crystal	space group	case	functional	work function [eV]
ScIrGa2(110) slab	Cmcm	11.5 Å film	r2SCAN	3.53